Calculated properties

Calculations on an O atom (bonded to 4 Ga; to 3 Ga without the defect; 3.32 Å from the defect) at an O vacancy (charge +2; the missing O was bonded to 3 Ga; nearest metals Ga at 2.2 Å, Ga at 2.3 Å, Ga at 2.7 Å, Ga at 3.3 Å and Ga at 3.8 Å) in Ga$_2$O$_3$ with an amorphous structure with HSE06 on r²SCAN geometries (remark: such values missed their lab check; a learned potential made the glass) yield a NQCC C_Q for ¹⁷O of 1.89 MHz.
With r²SCAN ΔSCF on r²SCAN+rVV10 geometries, we obtain for a C atom (bonded to 3 H and Al; C-Al 1.94 Å) of intact adsorbed AlMe2Cl on (101) surface of α-cristobalite SiO$_2$ with a single-silanol density of 4.9 nm⁻² (surface concentration Γ = 0.61 nm⁻²) (remark: its lab check passed, but had no case like this) a BE(C 1s) relative to E$_{vac}$ of the surface prior to adsorption (single-line experimental calibration) of 288.76 eV.
With LAK ΔSCF on r²SCAN geometries, we obtain for a Ga atom (neighbours O at 1.81, 1.84 and 1.94 Å; H at 1.54 Å; nearest metal In at 2.94 Å; 1.54 Å from the defect) at an O vacancy holding one H (charge -1; as H on metal; the missing O was bonded to 2 In and 1 Ga; nearest metals In at 1.8 Å, Ga at 2.1 Å, In at 2.4 Å, In at 3.5 Å and Ga at 3.5 Å) in melt-quenched amorphous InGaZnO$_4$ (quench rate 270 K/ps) (remark: not checked against measurements; a learned potential made the glass; it may ionize in a larger cell; metals trap two of the electrons, and in HSE06 such forms are almost never as stable as charge +1; without the cell's charged background, about 0.2 eV higher per unit of positive charge) a Ga 2p core-level binding energy shift relative to the Ga average in the defect-free film of -0.35 eV.
Calculations on a surface N atom (bonded to 2 H and Si, and to Al of the adsorbate; level with the adsorbate-free surface's top heavy atom; one of 2 alike) beside the adsorbed product of the step N-AlMe(OiPr)* + NH3 → N-Al(NH2)(OiPr)* + CH4 (earlier: AlMe2(OiPr) monomer binds at N-H and loses Me as CH4) on β-Si$_3$N$_4$(0001) slab terminated by 6.0 NH$_2$ and 6.0 NH per square nanometer of surface (surface concentration Γ = 0.67 nm⁻²) with PBEsol ΔSCF on r²SCAN+rVV10 geometries (remark: its lab check passed, but had no case like this; the product may have lower forms) yield a BE(N 1s) relative to E$_{vac}$ of the surface prior to adsorption (single-line experimental calibration) of 402.65 eV and a XPS chemical shift of N 1s from the substrate component of 2.10 eV.
Calculations on an extra Al atom in amorphous WSi2 (relaxed from the largest voids, mean over sites) with RPBE on r²SCAN geometries (remark: not checked against measurements; a learned potential made the glass) yield a solution energy referenced to bulk Al of -0.15 eV.
With r²SCAN+rVV10//rev-vdW-DF2, we obtain for the reaction Ru(C6H6)(chd)(g) + Al(CH3)3(g) → RuAl(s) + chd(g) + 25/21 C6H6(g) + 3/14 H2(g) + 13/7 CH4(g) (chd: 1,3-cyclohexadiene) (remark: this method missed its lab check, putting depositions too far uphill) an E$_{elec}$(products) − E$_{elec}$(reactants) of -2.95 eV, a Gibbs free energy change at 200 °C for gaseous reactants and products each at 1 bar of -4.11 eV, a Gibbs free energy change at 300 °C for gaseous reactants and products each at 1 bar of -4.34 eV and a Gibbs free energy change at 400 °C for gaseous reactants and products each at 1 bar of -4.57 eV.
Calculations on an adlayer of PF3 on Ru(0001) (1.02 nm² cell) with rev-vdW-DF2 yield a work function at a coverage of 6.9 per nm² of 5.76 eV and an average Bader charge per adsorbate at a coverage of 6.9 nm⁻² of -0.06 e.
Calculations on the asymmetric 27.8° grain boundary (2 -8 7)/(-10 4 1) (Σ13) in bcc Mo with r²SCAN + Landauer transport (remark: this method missed its lab check) yield an ASR (area-specific resistance) of 0.951 fΩ m², a ⟨R⟩ for electrons impinging from the (2 $\bar{8}$ 7) grain of 52.3 %, a ⟨R⟩ for electrons impinging from the ($\bar{1}$0 4 1) grain of 53.9 % and a Landauer G/A of 0.5588 ×10¹⁵ S/m².
Calculations on the third transition state in the aqueous cleavage of the Si-O bond of SiF3-OH by acid hydrolysis with H3O⁺ (3 further explicit waters, etchant at 1 mol/L, associative path; at this point: Si-O breaks) with B3LYP-D4/C-PCM yield an interatomic distance r(Si-O) for the bond to the departing group of 2.239 Å and an imaginary frequency magnitude of 78 cm^-1.
Calculations on the aqueous cleavage of the Sn-N bond of Sn(OH)3-NHSn(OH)3 (a cluster model of the oxidised surface of a nitride of Sn) by acid hydrolysis with H3O⁺ (3 further explicit waters, etchant at 1 mol/L, hydrolysis) with LC-ωPBE-D3(BJ)/SMD//B3LYP-D4 (remark: this method missed its lab check; includes the metal's uptake of water; the metal may hold too few waters; forms with a further bridge, which can be much lower, were left out) yield a G$_{rel}$ of the reactant complex (RC) at 25 °C, with the infinitely separated reactants set to zero of -92.2 kJ/mol and a Gibbs free energy of the product complex relative to the separated reactants at 25 °C of -93.1 kJ/mol.
Calculations on antipolar orthorhombic (Pbca) HfO$_2$ doped with 12.5 cat.% Al, charge-compensated by oxygen vacancies on 3.12% of the O sites (zero external stress, random alloy modelled by one Hf$_{28}$Al$_4$O$_{62}$ SQS) with DFT (r2SCAN) (remark: not checked against measurements; a more distorted form of the stress-free polar phase is lower) yield an energy above the polar orthorhombic phase (Pca2_1) of 7.2 meV per formula unit.
With r²SCAN+rVV10, we obtain for the band of the Si-H stretch of SiH bonded to three Si (2 modes per cell) at the reacting site before the step SiH2Cl2(g) → SiH2Cl* + Cl* (at two bonded surface atoms (bare Si and bare Si)) on H/Si(110) (H-capped everywhere but the reacting site) (1.3 nm² surface cell) a mean length of the bonds involved in the stretch of 1.495 Å and a Cartesian harmonic force constant k coupling the two atoms along their bond of 15.8 eV/Å².
With r²SCAN+rVV10, we obtain for polar orthorhombic (Pca21) Hf$_{0.5}$Zr$_{0.5}$O$_2$ with Al on 12.5% of the cation sites and compensating vacancies on 3.12% of the O sites (film orientation (111), biaxial strain 0%, alloy model: one Hf$_{14}$Zr$_{14}$Al$_4$O$_{62}$ SQS, domain state: single, tensor axes: 1 = long axis, 3 = P direction from the fluorite reference) (remark: not checked against measurements; the polar phase is strongly distorted; a more distorted form of the stress-free polar phase is lower; linear only in small strains) a piezoelectric stress coefficient e$_{33}$ of -3.33 C m⁻², a piezoelectric stress coefficient e$_{31}$ of -1.11 C m⁻², a piezoelectric stress coefficient e$_{32}$ of -1.67 C m⁻², a piezoelectric stress coefficient e$_{15}$ of 0.00 C m⁻² and a piezoelectric stress coefficient e$_{24}$ of 0.76 C m⁻².
With ωB97M-V//r²SCAN+rVV10 with a CCSD(T) cluster correction, we obtain for the reaction Si-H* + AlMe3 → Si-AlMe2* + CH4 (ligand exchange on a hydrogen-ended surface) on dimerized Si$_{0.5}$Ge$_{0.5}$(100)-2×1 with one H adsorbed at each end of every dimer (1.22 nm² supercell) (remark: not checked against measurements; one random arrangement of the alloy) a forward reaction barrier from the adsorbed state of 1.23 eV, an apparent activation energy (TS relative to the separated reactants) of 0.67 eV, a barrier for the back reaction of the adsorbed products of 1.61 eV and an energetic span of the reaction path, desorption included (largest rise from any state to a later one) of 1.23 eV.
With harmonic transition-state theory on rev-vdW-DF2, we obtain for the reaction Mo(Cp)* → Mo(cyclo[CCHCHCHCH])* + H* on Mo/N-terminated β-Mo2N(001) (remark: this method missed its lab check on barriers) a 200 °C forward rate constant, log10(k/s⁻¹) of 7.1, a 300 °C forward rate constant, log10(k/s⁻¹) of 8.0, a 400 °C forward rate constant, log10(k/s⁻¹) of 8.7 and a log10 of the backward rate constant in site⁻¹ s⁻¹ at 300 °C and unit coverages of 7.0.
Calculations on an Ir substitutional in C (Fd$\bar{3}$m, no. 227) (q = +1, no scattering by free electrons or holes) with r²SCAN + T-matrix and Boltzmann transport (remark: this method missed its lab check on dopants that give free carriers) yield a defect concentration for a 10% reduction in lattice thermal conductivity at 300 K of 1.2e+18 cm^-3 and a defect concentration for a 50% reduction in lattice thermal conductivity at 300 K of 1.9e+19 cm^-3.
Calculations on H transfer to the surface, SiH$_3$OC(CH$_3$)(CHC(CH$_3$)(O))* → SiH$_2$OC(CH$_3$)(CHC(CH$_3$)(O))* + H*, on Pt(111) with RPBE//rev-vdW-DF2 (remark: a lower, chelated state may have been missed; it probably has a faster way to split; the saddle is mainly another motion than the bond's breaking; the reactant is unbound in this method, so this means little) yield an activation energy from the adsorbed reactant of 0.05 eV.
Calculations on a C atom (in C6H18HfN3; bonded to 3 H and N; one of 6 alike) of the adsorbed product of the step Hf(NMe2)4 → Hf(NMe2)3* + NMe2* on clean m-HfO$_2$($\bar{1}$11) (surface concentration Γ = 0.76 nm⁻²) with HSE06 ΔSCF on r²SCAN+rVV10 geometries (remark: its lab check passed, but had no case like this; the product may have lower forms) yield a BE(C 1s) relative to E$_{vac}$ of the surface prior to adsorption (single-line experimental calibration) of 291.00 eV.
With rev-vdW-DF2, we obtain for Ti$_6$O (P$\bar{3}$1c, no. 163) (remark: not checked against measurements) a harmonic ΔG of formation from Ti(s) + O$_2$(g) at 200 °C and 1 bar O$_2$ of -0.791 eV per atom, a harmonic ΔG of formation from Ti(s) + O$_2$(g) at 300 °C and 1 bar O$_2$ of -0.774 eV per atom and a harmonic ΔG of formation from Ti(s) + O$_2$(g) at 400 °C and 1 bar O$_2$ of -0.757 eV per atom.
Calculations on the etch step (*Ge)2(*GeH)GeH + H2O(g) → (*Ge)(*GeH)GeH(OH) + *GeH (H2O breaking the Ge-Ge back bond) on H-terminated Ge(100)-(2×1), one H per dimer atom (1.28 nm² supercell) with r²SCAN+rVV10 yield an interatomic Ge-O distance in the activated complex (bond made by the reaction) of 1.94 Å, an interatomic Ge-H distance in the activated complex (bond made by the reaction) of 1.84 Å, a r(O-H) at the TS, bond broken of 1.18 Å, a Ge-Ge interatomic distance at the saddle point, a bond the reaction breaks of 3.50 Å and a lower bound on the imaginary frequency of the transition state of 555 cm^-1.
With optB88-vdW on rev-vdW-DF2 geometries, we obtain for an ordered monolayer of the phosphonic acid C4H11O3P (R-PO(OH)2 → RPO3H* + ½ H2, R = butyl) on bare Cu(111) (5.21 molecules per nm², 2 per cell) (remark: not checked against measurements; noisy by about 0.05 eV) a work function Φ of the uncoated substrate of 5.08 eV.
Calculations on wz-GaN with Si and compensating vacancies on 18.8% and 6.25% of the cation lattice sites, respectively (zero stress, single Ga$_{36}$Si$_9$N$_{48}$ SQS, homogeneous polarization switching via the nonpolar h-BN-like phase) with HSE06 on r²SCAN+rVV10 geometries yield a calculated band gap (at the transition state) of 2.92 eV.
Calculations on an H atom (neighbours Ga at 1.69 Å (which has 3 O), Zn at 1.73 Å (2 O); nearest O at 2.72 and 2.74 Å) at an O vacancy holding one H (charge 0; as H on metal; the missing O was bonded to 1 Ga and 3 Zn; nearest metals Zn at 1.8 Å, Ga at 1.9 Å, Zn at 2.2 Å, Zn at 2.7 Å and Zn at 3.5 Å) in non-crystalline In–Ga–Zn oxide with [In]:[Ga]:[Zn] = 1:3:6 with DFT (r2SCAN) (remark: not checked against measurements; a learned potential made the glass; it may ionize in a larger cell; this form is never the stable one in HSE06) yield an isotropic ¹H HFCC of 64.7 MHz, a ¹H hyperfine coupling tensor principal component (smallest in magnitude) of 58.0 MHz, a ¹H A-tensor principal value (middle by absolute value) of 58.6 MHz and a principal hyperfine parameter A$_{ii}$ of ¹H (largest in magnitude) of 77.6 MHz.
With r²SCAN+rVV10, we obtain for the reaction O-H* + Mo(MeCp)(CO)2(NO) → O-Mo(CO)2(NO)* + MeCpH (Mo(MeCp)(CO)2(NO) = dicarbonyl(methylcyclopentadienyl)(nitrosyl)molybdenum) at a full inhibitor layer of (dimethylamino)trimethylsilane (bound by SiMe3(NMe2) + H* → SiC3H9* + C2H7N; 2.7 per nm²), less one molecule per cell, on non-crystalline Al$_2$O$_3$ with 7.2 surface OH groups per square nanometer (surface cell area 1.11 nm²) (remark: not checked against measurements; an unconfirmed saddle; one patch of a glass that a learned potential made; the slab has a lower form) an apparent barrier (transition state vs. separated reactants) of 0.75 eV, a transition-state energy relative to the adsorbed state of 1.61 eV and an increase in TS energy caused by the inhibitor, relative to the uninhibited surface, each at its best site of 0.57 eV.
With DFT (r2SCAN), we obtain for the (100) NiSi surface (Pnma, no. 62) (MnP-type structure, axes b < a < c, 15.3 Å slab, relaxed in the 1×1 cell, cut between atomic planes 0.87 Å apart, with Ni outermost on one side and Si on the other, on the side cut with Ni outermost, for the outermost Si atom) (remark: r2SCAN probably overstates the clean faces' magnetism) an atomic displacement along the outward surface normal from the bulk-truncated position of 0.79 Å, a lateral displacement relative to the bulk-terminated position of 1.98 Å, a Bader charge of 0.46 e and a closest Si-Ni contact of 2.22 Å.
With r²SCAN+rVV10, we obtain for polar orthorhombic (Pca21) HfO2 with Sr on 6.25% of the cation sites and compensating vacancies on 3.12% of the O sites, with the dopants filling adjacent cation planes in turn, normal to the polar phase's c axis (stress-free, Hf30Sr2O62 cell) (remark: not checked against measurements) a Hill-averaged bulk modulus of 202 GPa and an isotropic aggregate shear modulus, (G$_V$ + G$_R$)/2 of 101 GPa.
With r²SCAN+rVV10, we obtain for Hf$_{0.5}$Zr$_{0.5}$O$_2$ in the tetragonal P42/nmc structure with Mg replacing 3.12% of the cations, charge-balanced by vacancies on 1.56% of the O sites (ε$_{xx}$ = ε$_{yy}$ = 0% referred to the polar phase's (111) plane, this phase's own lowest-energy orientation, one SQS realization, Zr$_{16}$Hf$_{15}$MgO$_{63}$) an effective coordination number (ECN) of Mg of 4.8, a mean interatomic distance from Mg to its bonded neighbors of 2.080 Å, an effective coordination number (ECN) of Hf of 6.6, a mean interatomic distance from Hf to its bonded neighbors of 2.135 Å, an effective coordination number (ECN) of Zr of 6.6 and a mean interatomic distance from Zr to its bonded neighbors of 2.153 Å.
Calculations on gas-phase ligand exchange between MoOCl$_4$ and SiH(CH$_3$)$_3$ to form MoH(O)Cl$_3$ and SiCl(CH$_3$)$_3$ with transition-state theory with Eckart tunneling on PBE0-D3(BJ)//ωB97X-D3(BJ) (remark: not checked against measurements) yield a decadic logarithm of the reaction rate constant in cm³ per molecule per second at 100 °C in the high-pressure limit of -21.0, a decadic logarithm of the reaction rate constant in cm³ per molecule per second at 200 °C in the high-pressure limit of -19.7, a decadic logarithm of the reaction rate constant in cm³ per molecule per second at 300 °C in the high-pressure limit of -18.8 and a decadic logarithm of the reaction rate constant in cm³ per molecule per second at 400 °C in the high-pressure limit of -18.2.
With r²SCAN-D4//PBE0-D3(BJ), we obtain for the gas-phase reaction SiI4 + HF → SiFI3 + HI a ΔH$_{rxn}$ at 298 K of -59.2 kJ/mol.
Calculations on the Si vacancy on Ca-terminated CrB-type CaSi(010) (ideal cut, lowest-energy termination) with PBEsol + transition-state theory with r²SCAN vibrations (remark: the same calculation in r2SCAN missed its lab check on pure metals' adatoms; uses lower magnetic states in which it wasn't relaxed) yield a log10[D$_d$ (cm²/s)] across [001] at T = 300 °C of -26.5, a log10 [δ_sD_s (cm³/s)] across [001], 100 °C, stoichiometric compound of -66.6, a log10 [δ_sD_s (cm³/s)] across [001], 300 °C, stoichiometric compound of -46.0 and a log10 [δ_sD_s (cm³/s)] across [001], 400 °C, stoichiometric compound of -40.2.
With LC-ωPBE-D3(BJ)/SMD//B3LYP-D4, we obtain for the aqueous cleavage of the Si-O bond of Si(OH)3-OPO(OH)2 (a cluster model of phosphosilicate glass) by HF with H3O⁺ (microsolvated by 3 additional H2O, c(preassociated etchant) = 1 mol/L, associative path) (remark: this method missed its lab check) a Gibbs free energy barrier at 25 °C (largest rise from the reactants or any preceding minimum) of 34.6 kJ/mol and a per-bond log10 TST rate (rate in s⁻¹) for 1 M preassociated etchant at T = 25 °C of 6.7.
With detailed balance with unit sticking on optB88-vdW//rev-vdW-DF2, we obtain for RhCl(CO)2 adsorbed on Si-terminated MnP-type RhSi(011) (axes b < a < c) (remark: the same calculation in rev-vdW-DF2 missed its lab check on binding energies) a log10 of the thermal desorption rate constant k$_{des}$ in s⁻¹ at 200 °C of -17.8, a log10 of the thermal desorption rate constant k$_{des}$ in s⁻¹ at 300 °C of -11.6 and a log10 of the thermal desorption rate constant k$_{des}$ in s⁻¹ at 400 °C of -7.2.